DFT results

formula, symmetry, functional, result
tetragonal CaCo2B2, #139, r2SCAN meta-GGA, average Bader charge of Ca 1.42 e; average Bader charge of Co -0.17 e; average Bader charge of B -0.54 e
Hg(NH2)Cl, Pmma, r²SCAN+rVV10, average Bader charge of Hg 0.91 e; average Bader charge of N -1.10 e; average Bader charge of H 0.45 e; average Bader charge of Cl -0.71 e
monoclinic RbHoSiSe4, #11, r²SCAN+rVV10, average Bader charge of Rb 0.83 e; average Bader charge of Ho 1.92 e; average Bader charge of Si 2.28 e; average Bader charge of Se -1.26 e
tetragonal SrPd2As2, #139, r2SCAN meta-GGA, average Bader charge of Sr 1.46 e; average Bader charge of Pd -0.37 e; average Bader charge of As -0.36 e
tetragonal Y3ZrIr4, #123, r2SCAN meta-GGA, average Bader charge of Y 1.69 e; average Bader charge of Zr 1.79 e; average Bader charge of Ir -1.72 e
monoclinic CeWO5, #15, r2SCAN meta-GGA, average Bader charge of Ce 2.47 e; average Bader charge of W 3.19 e; average Bader charge of O -1.13 e
tetragonal Nb5Rh4Zn, #123, r2SCAN meta-GGA, average Bader charge of Nb 0.95 e; average Bader charge of Rh -1.04 e; average Bader charge of Zn -0.59 e
cubic Cs2SiF6, #225, r2SCAN meta-GGA, average Bader charge of Cs 0.94 e; average Bader charge of Si 3.41 e; average Bader charge of F -0.88 e